DFT results

| Crystal | Symmetry | Method | Volume per atom [Å3/atom] |
|---|---|---|---|
| Ag11AlTcO4(PO4)3 | P1 | r²SCAN | 13.9 |
| CaCu3Zn3N | I4/mmm | r²SCAN | 13.9 |